Computed values

InGaZnO4 (amorphous), Ga atom (bonded to 4 O; 2.57 Å from the defect) at interstitial H (charge -1; as a hydroxyl; nearest metals Ga at 2.6 Å, Zn at 2.6 Å, Zn at 2.7 Å, In at 3.0 Å and Ga at 3.2 Å)
functional: r²SCAN
remark: such values missed their lab check; a learned potential made the glass; it may ionize in a larger cell; metals trap two of the electrons, and in HSE06 such forms are almost never as stable as charge +1; includes a lasting rearrangement of the glass
⁷¹Ga quadrupole coupling constant (C_Q): -14.9 MHz
quadrupolar asymmetry: 0.69